When the (100) surface of Hf5CN4 (C2/m) (18.5 Å film) is calculated with DFT-PBEsol, the electronic density of states near the Fermi level (within about 0.2 eV) is 0.285 states/eV per atom.
We ran DFT-r2SCAN on V(Zn)^{0} (site 3 of 3) in Sr4Zn3Si (Pmm2, orthorhombic) (calculated in a cell of 32 atoms) and found that its average displacement of first-nearest-neighbor atoms away from the defect site is 0.117 Å and its greatest distance moved by any host atom is 0.119 Å.